DFT results

## Mg2Co (P6222)
WC results
DOS near E$_F$ (about ±0.4 eV): 0.640 states/eV per atom
degree of spin polarisation around E$_F$: -33.60 %
max. atomic spin moment m$_s$: 1.167 μB